DFT results

1. BaMg₂(PO₄)₂ [P-3, No. 147]: r²SCAN VB1–VB2 splitting 0.00 eV
2. K₂S₅ [P2₁2₁2₁, No. 19]: r2SCAN+rVV10 VB1–VB2 splitting 0.00 eV
3. Ca₅Ge₂P₆ [Pbam, No. 55]: r²SCAN VB1–VB2 splitting 0.00 eV
4. Ca₃Sb₂ [Pnma, No. 62]: r2SCAN+rVV10 VB1–VB2 splitting 0.00 eV
5. V₂O₅ [Cc, No. 9]: r²SCAN VB1–VB2 splitting 0.22 eV
6. Rb2KPaS4 [P2/m]: r2SCAN+rVV10 VB1–VB2 splitting 0.29 eV
7. La₂Cd₂SbPO₂ [P4mm, No. 99]: r²SCAN VB1–VB2 splitting 0.00 eV
8. C₇H₃Br₂N [C2/m, No. 12]: r2SCAN+rVV10 VB1–VB2 splitting 0.00 eV
9. C₄H₈N₆O₂ [P2₁/c, No. 14]: r2SCAN+rVV10 VB1–VB2 splitting 0.00 eV
10. H₂S [I4₁/acd, No. 142]: r2SCAN+rVV10 VB1–VB2 splitting 0.00 eV
11. Rb2Ag2SeS [Amm2]: r2SCAN+rVV10 VB1–VB2 splitting 0.01 eV
12. C₂₇H₂₉NO₆S [P1, No. 1]: r2SCAN+rVV10 VB1–VB2 splitting 0.65 eV